Calculated properties

compound & system & functional & remark & result \\
\hline
otherwise H-covered Si(110) & cell's unreacted Si-H bonds (9, held in place) around the step Si2H5* → SiH* + SiH4(g) (at two bonded surface atoms (Si-Si2H5 and Si-H)), 1.3 nm² cell & PBEsol Born charges & not checked against measurements; rough, from few k-points & summed infrared intensity of their stretches (before the step, field normal to the surface) 51 km/mol \\
fully H-covered Ge(111) surface (one terminal H per first-layer Ge) & cell's unreacted Ge-H bonds (8, held in place) around the step Ge-H* + HfCl4 → Ge-HfCl3* + HCl, in-plane cell area of 1.2 nm² & PBEsol Born charges & not checked against measurements; rough, from few k-points & summed infrared intensity of their stretches (before the step, field normal to the surface) 188 km/mol \\
α-cristobalite SiO2(101) with 4.9 single silanols per nm² & cell's unreacted O-H bonds (5, held in place) around the step O-H* + SiH2I2 → O-SiH2I* + HI, 1.6 nm² cell & PBEsol Born charges & not checked against measurements; the product may have lower forms; rough, from few k-points & summed infrared intensity of their stretches (after the step, field normal to the surface) 35 km/mol \\